First-principles data

PdW15 (space group R-3m, no. 166), large pair separation
functional: HISS
remark: doubtful: it includes the strain energy of another functional's geometry
binding energy E_b of the defect pair (negative for attraction): 0.098 eV

Hf3ZrTiSe9Cl, two-dimensional structure, intermediate defect pair
functional: TM
remark: doubtful: it includes the strain energy of another functional's geometry
binding energy E_b of the defect pair (negative for attraction): 0.287 eV

ordered TiCuAl5.5Ga0.5 (space group P1, no. 1), closely spaced impurity pair
functional: r²SCAN
remark: doubtful: the cells may differ in a second way, such as a distortion that only some of them made, so their differences needn't come from the stated change
binding energy E_b of the defect pair (negative for attraction): -0.098 eV

In2CdGa5Se6S2 (space group Cm, no. 8), intermediate defect pair
functional: r2SCAN+D4
remark: doubtful: it includes the strain energy of another functional's geometry
binding energy E_b of the defect pair (negative for attraction): 0.127 eV

ZrRu17 (space group C2/m, no. 12), intermediate defect pair
functional: HSE
remark: doubtful: it includes the strain energy of another functional's geometry
binding energy E_b of the defect pair (negative for attraction): -0.174 eV

Ta2Mo2SSe6I (space group Pm, no. 6), closely spaced impurity pair
functional: PET-OMat-S (machine-learned potential)
remark: doubtful: it includes the strain energy of another functional's geometry
binding energy E_b of the defect pair (negative for attraction): 0.321 eV

Rb6Zn3PTe5 (space group P1), middle pair
functional: LDA
remark: doubtful: it includes the strain energy of another functional's geometry
binding energy E_b of the defect pair (negative for attraction): -0.063 eV

Ba5CaSi12 (space group Cm), close pair
functional: r²SCAN
remark: doubtful: the result may have an error that comes from the set-up or the analysis
binding energy E_b of the defect pair (negative for attraction): -0.303 eV

Ag11AuSn4 (space group Pm, no. 6), large pair separation
functional: HSE
remark: doubtful: it includes the strain energy of another functional's geometry
binding energy E_b of the defect pair (negative for attraction): 0.034 eV

VAu7Cu8 (space group C2/m, no. 12), large pair separation
functional: r²SCAN
remark: doubtful
binding energy E_b of the defect pair (negative for attraction): -0.071 eV

Pb4O7Br (space group P1, no. 1), intermediate defect pair
functional: r2SCAN+D3(BJ)
remark: doubtful: it includes the strain energy of another functional's geometry
binding energy E_b of the defect pair (negative for attraction): -0.039 eV

ordered Mg2.5Zn6.5Pt10Sn (space group P1, no. 1), large pair separation
functional: r2SCAN+D3(BJ)-ATM
remark: doubtful
binding energy E_b of the defect pair (negative for attraction): 0.230 eV

Pb6SbSnS8 (space group P1, no. 1), closely spaced impurity pair
functional: HSE
remark: doubtful: it includes the strain energy of another functional's geometry
binding energy E_b of the defect pair (negative for attraction): -0.019 eV

Ni6V6O19Cl2 (space group P1, no. 1), intermediate defect pair
functional: r²SCAN
remark: doubtful: the cells may differ in a second way, such as a distortion that only some of them made, so their differences needn't come from the stated change
binding energy E_b of the defect pair (negative for attraction): -0.742 eV

Hf9Se2S16 (space group C2/m, no. 12), intermediate defect pair
functional: rSCAN
remark: doubtful: it includes the strain energy of another functional's geometry
binding energy E_b of the defect pair (negative for attraction): -0.010 eV

MoW5S3Te9 (space group Cm), far pair
functional: r2SCAN+rVV10
binding energy E_b of the defect pair (negative for attraction): 0.000 eV

Pd7PtGe4Si4 (space group Cm, no. 8), closely spaced impurity pair
functional: r2SCAN+D3(BJ)
remark: doubtful: it includes the strain energy of another functional's geometry
binding energy E_b of the defect pair (negative for attraction): -0.066 eV

Ba7YAu2Ga2 (space group I4/mmm), close pair
functional: GGA-PBEsol
remark: doubtful
binding energy E_b of the defect pair (negative for attraction): 0.052 eV

CdIn7Se8 (space group Pm, no. 6), intermediate defect pair
functional: GAM
remark: doubtful: it includes the strain energy of another functional's geometry
binding energy E_b of the defect pair (negative for attraction): 0.060 eV

Zn8CS7 (space group Cm, no. 8), closely spaced impurity pair
functional: r2SCAN+rVV10
remark: doubtful: it includes the strain energy of another functional's geometry
binding energy E_b of the defect pair (negative for attraction): -0.175 eV

Ir4SeO7 (space group P1), far pair
functional: PET-OMat-S (machine-learned potential)
binding energy E_b of the defect pair (negative for attraction): -0.684 eV

Y3Ta6ON11 (space group Cm, no. 8), large pair separation
functional: r2SCAN+rVV10+SOC
remark: doubtful: it includes the strain energy of another functional's geometry
binding energy E_b of the defect pair (negative for attraction): 1.134 eV

Nb9Te16Se2 (space group P1, no. 1), closely spaced impurity pair
functional: CHGNet 0.3.0 (machine-learned potential)
remark: doubtful: it relaxed to a cell whose proportions differ from the given one's by over 8%
binding energy E_b of the defect pair (negative for attraction): 0.039 eV

Pd6Se7Cl (space group P2_1/m, no. 11), intermediate defect pair
functional: MACE-MPA-0 (machine-learned potential)
binding energy E_b of the defect pair (negative for attraction): 0.065 eV

Sr4Sn2PO7 (space group Cm, no. 8), intermediate defect pair
functional: r²SCAN
binding energy E_b of the defect pair (negative for attraction): -4.090 eV

Cd9Hg6Te2Se13 (space group Cm), close pair
functional: r2SCAN+SOC
remark: doubtful: it includes the strain energy of another functional's geometry
binding energy E_b of the defect pair (negative for attraction): -0.084 eV

Hg5BiTe6 (space group P1), far pair
functional: HSE
remark: doubtful: it includes the strain energy of another functional's geometry
binding energy E_b of the defect pair (negative for attraction): -1.045 eV

Ti2Nb6GaB7 (space group Cm, no. 8), closely spaced impurity pair
functional: SevenNet-l3i5 (machine-learned potential)
binding energy E_b of the defect pair (negative for attraction): 0.141 eV

Mn6Al11Tl (space group C2/m), close pair
functional: HSE
remark: not the ground state; doubtful: it includes the strain energy of another functional's geometry
binding energy E_b of the defect pair (negative for attraction): -0.285 eV

HfZr5Al6 (space group Imm2, no. 44), closely spaced impurity pair
functional: r2SCAN+SOC
remark: doubtful: it includes the strain energy of another functional's geometry
binding energy E_b of the defect pair (negative for attraction): 0.003 eV

Li3Ta3O8N (space group P1, no. 1), large pair separation
functional: PET-OMat-S (machine-learned potential)
binding energy E_b of the defect pair (negative for attraction): 0.471 eV

Sc4B7C (space group Pmm2, no. 25), intermediate defect pair
functional: PET-MAD-S 1.6 (machine-learned potential)
binding energy E_b of the defect pair (negative for attraction): 0.292 eV